DFT results

| Compound | Symmetry | Theory | Remark | Result |
|---|---|---|---|---|
| Sr2InAlTe5 | Cmc21, no. 36 | r2SCAN+rVV10 | - | 5s-projected electron count per In site in the occupied bands 1.1; In 5s-band center vs. VBM (occupied states) -5.59 eV; 5p-projected electron count per In site in the occupied bands 1.7; 3p-projected electron count per Al site in the occupied bands 1.8; 5s-projected electron count per Te site in the occupied bands 1.8; Te 5s-band center vs. VBM (occupied states) -10.44 eV |
| Ba2CuAu4Ge3 | P-4m2 | r2SCAN meta-GGA | metallic, and in good metals electrons carry most of the heat | B/G ratio 2.71; longitudinal wave velocity 3.35 km s⁻¹; S-wave velocity VS 1.67 km s⁻¹; average elastic wave velocity vm 1.87 km s⁻¹; ΘD 198 K; minimum lattice thermal conductivity 0.47 W m-1 K-1 |
| C2H3KN10O3 | P21/c, no. 14 | HSE06 hybrid DFT | - | calculated smallest direct band-gap energy Eg,dir 4.38 eV; calculated E_gap with SO coupling 4.31 eV |
| Sc2HfRh4Zn | R-3m, no. 166 | r2SCAN meta-GGA | - | spectral extent of optical hyperbolicity 0.00 eV; average imaginary part of the interband relative permittivity (800–2500 nm) 44 |
| Hf4MoIr3 | I4/mmm, no. 139 | r2SCAN meta-GGA | - | Im ε_inter at ħω = 0.5 eV 28; Im ε_inter at ħω = 0.75 eV 33; Im ε_inter at ħω = 1 eV 28; Im ε_inter at ħω = 1.25 eV 25; Im ε_inter at ħω = 1.5 eV 23; Im ε_inter at ħω = 2 eV 21 |
| La5Pt6 | Cmmm, no. 65 | r2SCAN meta-GGA | - | ρ × λ (worst axis) 21.4 ×10⁻¹⁶ Ω m² |
| Hf2Cr4Al3C3 | C2/c, no. 15 | r2SCAN meta-GGA | - | normalized volume derivative of the magnetic moment, (V/M)(dM/dV) 3.22; bulk modulus (K) 152 GPa |
| Hf3Ta3FeGa2 | P-62m | r2SCAN meta-GGA | - | cell volume per atom 18 A^3/atom |
| BaZnP14 | Pnma, no. 62 | r2SCAN meta-GGA | - | average Bader charge of Ba 1.43 e; average Bader charge of Zn 0.67 e; average Bader charge of P -0.15 e |
| Ag2InGa6 | C2/m, no. 12 | r2SCAN meta-GGA | - | Im ε_inter at ħω = 3 eV 9.1; Im ε_inter at ħω = 5 eV 2.5 |
| Y3Ru2Ge3 | Cmcm, no. 63 | r2SCAN meta-GGA | - | elastic stiffness C44 58.3 GPa; elastic stiffness C55 61.8 GPa; elastic stiffness C66 73.4 GPa |
| SrYTe2 | R-3m, no. 166 | r2SCAN+rVV10 | - | Im ε_inter at ħω = 3 eV 2.7; Im ε_inter at ħω = 5 eV 8.3 |